Simulation summary

Q: What does r²SCAN give for monoclinic ZrSc2YAs4 (P2/m)?
A: The C11 is 179 GPa, the C12 is 48.2 GPa, the C13 is 62.9 GPa, the C22 is 180 GPa, the C23 is 63.2 GPa and the C33 is 165 GPa.

Q: What does r²SCAN give for rhombohedral DyLiS2 (R-3m)?
A: The C11 is 122 GPa, the C12 is 33.1 GPa, the C13 is 22.7 GPa, the C33 is 78.9 GPa, the C44 is 21.6 GPa and the C14 is -6.1 GPa.